At the RPBE//r²SCAN+rVV10 level, the ligand transfer O* + COF2 → O-COF* + F*, which hands F to a top Si atom (originally bonded to 4 O) on amorphous SiO$_{2}$ (1.4 free OH per nm²) (1.45 nm² cell) (remark: not checked against measurements; one patch of a glass that a learned potential made; the site is in a strained three-membered ring; the surface is metastable, as it has a lower form) shows an activation energy from the adsorbed state of 1.38 eV, an E$_{TS}$ − E$_{separated}$ reactants of 1.46 eV, a reverse activation barrier, E$_{a}$,rev of 2.88 eV and a max_(i<j) (E$_{j}$ − E$_{i}$) along the reaction path of 1.46 eV.